DFT results

orthorhombic K₂MgI₄ (potassium magnesium iodide) (Cmmm, #65) | DFT-PBEsol | lowest optical phonon at the zone centre (negative if imaginary): 41.31 cm⁻¹
rhombohedral NiCo₄Ge₂ (nickel cobalt germanide) (R3̄m, #166), +1.5% biaxial strain parallel to (0001), zero out-of-plane strain | SevenNet-l3i5 (machine-learned potential) | energy relative to the unstrained cell: 6.779 meV/atom | mean in-plane stress, positive in tension: 5.692 GPa
tetragonal Nb₄CrMoB₄ (niobium chromium molybdenum boride) (P4/m, #83) | MACE-MPA-0 (machine-learned potential) | bulk modulus: 298 GPa
monoclinic Na₂Li₂RhO₄ (sodium lithium rhodium oxide) (C2/m, #12) | DFT-PBEsol | density: 3.797 g/cm³ | mean distance to the nearest neighbour: 2.004 Å | lattice constant a: 10.57 Å | lattice constant b: 3.142 Å | lattice constant c: 7.608 Å | β of the conventional cell: 128.3 °
cubic intermetallic CdIn₇ (Fm3̄m, #225) | DFT-HSE06 (remark: doubtful: it includes the strain energy of another functional's geometry) | energy of formation: 0.01 eV/atom
hexagonal ZrGe₂ (zirconium germanide) (P6/mmm, #191) | rSCAN | density of states within about 0.2 eV of the Fermi level: 0.520 states/eV per atom | mean Fermi velocity: 6.968 10⁵ m/s | energy relative to the P6222 structure: 419.7 meV/atom
MoReS4 (P-6m2) | rev-vdW-DF2 | volume: 17.7 Å³/atom
orthorhombic Pb₂Ti₂O₅ (lead titanium oxide) (Pmmm, #47) | DFT-PBEsol | theoretical band gap: 0.00 eV
tetragonal Na₂MgH₄ (sodium magnesium hydride) (I4/mmm, #139) | AM05 | shear modulus (Hill average): 23.61 GPa | Young's modulus (Hill average): 56.30 GPa | elastic constant C11: 61.35 GPa | elastic constant C12: 11.50 GPa | elastic constant C13: 17.67 GPa
cubic Ni₃CuO (nickel copper oxide) (Pm3̄m, #221) | PBEsol+DMFT | largest lasting moment of a d shell in the paramagnet: 0.231 μB | largest instantaneous moment of a d shell: 1.014 μB | mass enhancement of the quasiparticles: 1.863
rhombohedral Sc₃Ti₅N₈ (scandium titanium nitride) (R3̄m, #166), uniaxial [11̄00] strain of +1% | DFT-r2SCAN | density of states within about 0.4 eV of the Fermi level: 0.356 states/eV per atom | energy relative to the unstrained cell: 1.317 meV/atom | uniaxial stress, positive in tension: 4.407 GPa
triclinic Ag₂AlSScTe₃ (P1, #1) | HLE17 | theoretical smallest direct gap: 1.791 eV